Computed values

At the r2SCAN+rVV10 on rescaled rev-vdW-DF2 geometries level, one Mo atom replacing one Al atom 4.0 Å under the Al-terminated (110) face of Al3Ti (remark: the same calculation in rev-vdW-DF2 missed its lab check on pure metals) shows a substitution energy of Mo for Al relative to bulk Mo and bulk Al of 0.84 eV.
At the r2SCAN+rVV10 on rescaled rev-vdW-DF2 geometries level, N in place of one Si atom 0.4 Å below the Si-terminated NbSi2(10-12) surface (N relaxes off the site) (remark: the same calculation in rev-vdW-DF2 missed its lab check on pure metals) shows a substitutional impurity formation energy (μ_N set by gaseous NH3 minus 3/2 H2, μ_Si by bulk solid Si) of 1.21 eV and a segregation energy relative to the equivalent site 4.1 Å below the surface (negative if this site is favored) of -2.03 eV.
At the BEEF-vdW on rescaled rev-vdW-DF2 geometries level, O in place of one Ni atom 1.4 Å below the Al-terminated NiAl(100) surface (O relaxes off the site) (remark: the same calculation in rev-vdW-DF2 missed its lab check on pure metals; the clean slab may be magnetic) shows an E_sub (O vs. H2O(g) − H2(g), Ni vs. FM solid Ni) of -0.93 eV.
According to r2SCAN+rVV10 on rescaled rev-vdW-DF2 geometries, substitutional As on the Ni site 3.8 Å below the Ni-terminated δ-Ni2Si(100) surface (As relaxes to an off-site position, axes chosen so that b < a < c) (remark: the same calculation in rev-vdW-DF2 missed its lab check on pure metals; the clean slab may be magnetic; a host atom moved far off its site) has a substitutional formation energy E_f (μ_As from gaseous AsH3 minus 3/2 H2, μ_Ni from ferromagnetic solid Ni) of 1.21 eV.
According to RPBE on rescaled rev-vdW-DF2 geometries, one zinc atom replacing a host atom in the outermost atomic plane of the stepped (321) face of molybdenum (remark: the same calculation in rev-vdW-DF2 missed its lab check on pure metals) has a substitution energy of Zn for Mo relative to bulk Zn and bulk Mo of -0.82 eV and a segregation energy relative to the equivalent site 4.0 Å below the surface (negative if this site is favored) of -1.39 eV.
At the rev-vdW-DF2 level, one Pt atom replacing one Al atom 2.8 Å under the Al-terminated (100) face of RuAl (remark: this method missed its lab check on pure metals) shows a substitution energy of Pt for Al relative to bulk Pt and bulk Al of 1.63 eV and a segregation energy relative to the equivalent site 5.8 Å below the surface (negative if this site is favored) of -0.21 eV.
According to r2SCAN, Sn_Ti substitutional defect in amorphous TiN (averaged over sites) (remark: not checked against measurements; a learned potential made the glass) has a site-substitution energy against elemental bulk Sn and Ti of 4.88 eV.
According to r2SCAN+rVV10 on rescaled rev-vdW-DF2 geometries, a single Hf-for-Ti substitution 1.8 Å under the terminating Si plane of C54 TiSi2(111) (indexed with a < b < c) (remark: the same calculation in rev-vdW-DF2 missed its lab check on pure metals; the clean surface is partly reconstructed) has a substitution energy of Hf for Ti relative to bulk Hf and bulk Ti of -0.07 eV and a segregation energy relative to the equivalent site 4.7 Å below the surface (negative if this site is favored) of -0.43 eV.
According to r2SCAN+rVV10 on rescaled rev-vdW-DF2 geometries, one phosphorus atom incorporated on the iridium sublattice of IrAl at 4.4 Å below the Al/Ir-terminated (110) face (remark: the same calculation in rev-vdW-DF2 missed its lab check on pure metals) has a substitutional impurity formation energy (μ_P set by gaseous PH3 minus 3/2 H2, μ_Ir by bulk solid Ir) of 3.55 eV.
According to RPBE on rescaled rev-vdW-DF2 geometries, In substituting for one Mo atom at a depth of 4.1 Å in Si-terminated Mo3Si(110) (remark: the same calculation in rev-vdW-DF2 missed its lab check on pure metals) has a substitutional impurity formation energy (μ_In set by gaseous InH3 minus 3/2 H2, μ_Mo by bulk solid Mo) of 1.22 eV.
At the rev-vdW-DF2 level, S incorporated at one Si lattice site lying 2.1 Å under the mixed Ru/Si termination of CsCl-type RuSi(110) (remark: this method missed its lab check on pure metals) shows an energy to replace one silicon atom with sulfur, using gaseous H2S minus H2 as the source and solid silicon as the sink of 1.63 eV and a segregation energy relative to the equivalent site 4.2 Å below the surface (negative if this site is favored) of -0.22 eV.
According to RPBE on r2SCAN geometries, Cu_Ni substitutional defect in amorphous Ni60Nb40 (averaged over sites) (remark: not checked against measurements; a learned potential made the glass; only 2 sites gave a value) has a site-substitution energy against elemental bulk Cu and Ni of 0.58 eV.
According to rev-vdW-DF2, Ge in place of one W atom 3.1 Å below the W(100) surface (remark: this method missed its lab check on pure metals) has a substitution energy of Ge for W relative to bulk Ge and bulk W of 1.03 eV and a segregation energy relative to the equivalent site 4.6 Å below the surface (negative if this site is favored) of -0.47 eV.
According to BEEF-vdW on rescaled rev-vdW-DF2 geometries, Ni/Si-terminated NiSi(010) with one Ni atom 0.1 Å below the surface replaced by C (C relaxes to an off-site position, axes chosen so that b < a < c) (remark: the same calculation in rev-vdW-DF2 missed its lab check on pure metals; a host atom moved far off its site) has a substitution energy with C referenced to gas-phase CH4 minus 2 H2 and Ni to ferromagnetic bulk Ni of 2.73 eV and a segregation energy relative to the equivalent site 5.0 Å below the surface (negative if this site is favored) of -1.83 eV.
At the rev-vdW-DF2 level, a single Mo-for-Nb substitution in the uppermost atomic plane of Nb(110) (remark: this method missed its lab check on pure metals) shows a substitution energy of Mo for Nb relative to bulk Mo and bulk Nb of 0.11 eV and a segregation energy relative to the equivalent site 4.6 Å below the surface (negative if this site is favored) of 0.38 eV.
At the RPBE on rescaled rev-vdW-DF2 geometries level, I in place of one Sc atom 4.9 Å below the Al/Sc-terminated Al3Sc(111) surface (remark: the same calculation in rev-vdW-DF2 missed its lab check on pure metals) shows a substitution energy of I for Sc (I referenced to gas-phase HI minus ½ H2, Sc to solid Sc) of 5.55 eV.
According to BEEF-vdW on rescaled rev-vdW-DF2 geometries, one titanium atom incorporated on the cobalt sublattice of CoAl at 4.1 Å below the Al/Co-terminated (110) face (remark: the same calculation in rev-vdW-DF2 missed its lab check on pure metals) has a Ti_Co defect formation energy (μ_Ti from solid Ti, μ_Co from ferromagnetic bulk Co) of 1.64 eV.
At the r2SCAN+rVV10 on rescaled rev-vdW-DF2 geometries level, one B atom replacing one Si atom 4.2 Å under the Si-terminated (10-12) face of TaSi2 (remark: the same calculation in rev-vdW-DF2 missed its lab check on pure metals) shows a substitutional impurity formation energy (μ_B set by gaseous BH3 minus 3/2 H2, μ_Si by bulk solid Si) of 0.55 eV.
At the r2SCAN+rVV10 on rescaled rev-vdW-DF2 geometries level, C in place of one W atom 3.1 Å below the Si-terminated tetragonal WSi2(112) surface (C relaxes off the site) (remark: the same calculation in rev-vdW-DF2 missed its lab check on pure metals; a host atom moved far off its site; metastable, as a structure with a displaced host atom lies lower) shows a substitution energy of C for W (C referenced to gas-phase CH4 minus 2 H2, W to solid W) of 5.85 eV.
At the r2SCAN+rVV10 on rescaled rev-vdW-DF2 geometries level, In in place of one Si atom in the top plane of the Si-terminated MnP-type RhSi(011) surface (lattice constants ordered b < a < c) (remark: the same calculation in rev-vdW-DF2 missed its lab check on pure metals) shows a substitutional impurity formation energy (μ_In set by gaseous InH3 minus 3/2 H2, μ_Si by bulk solid Si) of -1.57 eV and a segregation energy relative to the equivalent site 4.2 Å below the surface (negative if this site is favored) of -1.63 eV.
At the r2SCAN+rVV10 on rescaled rev-vdW-DF2 geometries level, substitutional Co at a site 4.4 Å below the Ir(111) surface (remark: the same calculation in rev-vdW-DF2 missed its lab check on pure metals) shows a formation energy of substitutional Co with respect to elemental solid Ir and ferromagnetic bulk Co of 0.21 eV.
At the BEEF-vdW on rescaled rev-vdW-DF2 geometries level, substitutional Zn at a site 4.0 Å below the Rh(110) surface (remark: the same calculation in rev-vdW-DF2 missed its lab check on pure metals; run without spin, though it may be magnetic) shows a substitution energy of Zn for Rh relative to bulk Zn and bulk Rh of -0.60 eV and a segregation energy relative to the equivalent site 5.2 Å below the surface (negative if this site is favored) of -0.02 eV.
At the BEEF-vdW on rescaled rev-vdW-DF2 geometries level, Rh substituting for one Ni atom at a depth of 0.7 Å in Si-terminated NiSi2(111) (remark: the same calculation in rev-vdW-DF2 missed its lab check on pure metals) shows a Rh_Ni defect formation energy (μ_Rh from solid Rh, μ_Ni from ferromagnetic bulk Ni) of -0.46 eV and a segregation energy relative to the equivalent site 3.8 Å below the surface (negative if this site is favored) of 0.11 eV.
At the RPBE on rescaled rev-vdW-DF2 geometries level, substitutional Mg at a site 3.9 Å below the Pd(100) surface (remark: the same calculation in rev-vdW-DF2 missed its lab check on pure metals) shows a substitution energy of Mg for Pd relative to bulk Mg and bulk Pd of -2.12 eV.
At the r2SCAN+rVV10 on rescaled rev-vdW-DF2 geometries level, B in place of one Si atom 0.6 Å below the Si-terminated hexagonal MoSi2(10-11) surface (remark: the same calculation in rev-vdW-DF2 missed its lab check on pure metals) shows a substitutional impurity formation energy (μ_B set by gaseous BH3 minus 3/2 H2, μ_Si by bulk solid Si) of 0.28 eV and a segregation energy relative to the equivalent site 4.5 Å below the surface (negative if this site is favored) of -0.22 eV.
At the RPBE on rescaled rev-vdW-DF2 geometries level, one chlorine atom replacing a host atom 5.2 Å beneath the (100) face of ferromagnetic nickel (remark: the same calculation in rev-vdW-DF2 missed its lab check on pure metals) shows an E_sub (Cl from HCl(g) − ½ H2(g), Ni to FM bulk Ni) of 3.40 eV.
At the BEEF-vdW on rescaled rev-vdW-DF2 geometries level, substitutional Zn at a site 2.4 Å below the Al(111) surface (remark: the same calculation in rev-vdW-DF2 missed its lab check on pure metals) shows a substitution energy of Zn for Al relative to bulk Zn and bulk Al of 0.12 eV and a segregation energy relative to the equivalent site 4.7 Å below the surface (negative if this site is favored) of -0.02 eV.
According to BEEF-vdW on rescaled rev-vdW-DF2 geometries, a single Ni-for-Cu substitution in the uppermost atomic plane of Cu(111) (remark: the same calculation in rev-vdW-DF2 missed its lab check on pure metals) has a formation energy of substitutional Ni with respect to elemental solid Cu and ferromagnetic bulk Ni of 0.19 eV and a segregation energy relative to the equivalent site 4.1 Å below the surface (negative if this site is favored) of 0.25 eV.
At the RPBE on rescaled rev-vdW-DF2 geometries level, substitutional O at a top-layer Co site of the Co/Si-terminated CoSi2(110) surface (O moves off-site on relaxation) (remark: the same calculation in rev-vdW-DF2 missed its lab check on pure metals) shows an E_sub (O vs. H2O(g) − H2(g), Co vs. FM solid Co) of 0.57 eV and a segregation energy relative to the equivalent site 3.8 Å below the surface (negative if this site is favored) of -1.68 eV.
According to BEEF-vdW on rescaled rev-vdW-DF2 geometries, B substituting for one Zr atom at a depth of 4.3 Å in Si-terminated ZrSi2(021) (axes c < a < b, B relaxes off the site) (remark: the same calculation in rev-vdW-DF2 missed its lab check on pure metals; metastable, as a structure with a displaced host atom lies lower) has a substitutional impurity formation energy (μ_B set by gaseous BH3 minus 3/2 H2, μ_Zr by bulk solid Zr) of 4.24 eV.
According to rev-vdW-DF2, Co/Si-terminated CoSi(100) with one Co atom 0.1 Å below the surface replaced by As (remark: this method missed its lab check on pure metals; the clean slab may be magnetic; metastable, as the impurity lies lower away from the site) has a substitutional formation energy E_f (μ_As from gaseous AsH3 minus 3/2 H2, μ_Co from ferromagnetic solid Co) of -0.46 eV.
At the r2SCAN+rVV10 on rescaled rev-vdW-DF2 geometries level, a substitutional molybdenum impurity on a host site 2.3 Å below the stepped (10-15) face of ruthenium (remark: the same calculation in rev-vdW-DF2 missed its lab check on pure metals) shows a substitution energy of Mo for Ru relative to bulk Mo and bulk Ru of -0.59 eV and a segregation energy relative to the equivalent site 3.9 Å below the surface (negative if this site is favored) of -0.25 eV.